When an N atom (bonded to 2 C and Hf; one of 3 alike) of intact adsorbed Hf(NMe2)4 on aminated (001)-oriented monoclinic HfO2 with surface densities of 3.8 nm⁻² for bridging NH2 and 3.8 nm⁻² for bridging OH (surface coverage 0.95 nm⁻²) is calculated with r2SCAN+rVV10 (remark: the surface is metastable, as it has a lower form; at best metastable, as a reacted form is lower), the shortest N–C bond is 1.44 Å, the longest N-C bond distance is 1.46 Å, the bond distance R(N–Hf) is 2.07 Å and the vertical distance above the highest heavy atom of the adsorbate-free surface is 3.1 Å.